DFT results

Compound  Symmetry  Functional  Volume [Å³/atom]
Nb3TeBr4Cl3  P3m1, #156  r²SCAN+rVV10  26
YMgFe2S4 (yttrium magnesium iron sulfide)  Ima2, #46  r2SCAN meta-GGA  18